Computed values

Sc3MnNi2 in P4/mmm, no. 123 by MACE-MPA-0 (machine-learned potential) => Voigt–Reuss–Hill shear modulus 36.95 GPa, aggregate Young's modulus Y (VRH) 93.83 GPa, C11 131.5 GPa, C12 50.59 GPa, C13 45.83 GPa, C33 81.82 GPa